DFT results

Formula, System, Functional, Remark, Average ion-clamped dielectric constant ε∞
"monoclinic HfO2 (P21/c) alloyed with Al and Mo at 6.25% and 3.12% of the metal sites, respectively", "unstressed, disorder represented by a single Hf29Al2MoO64 quasirandom cell", HSE06, not checked against measurements, 4.30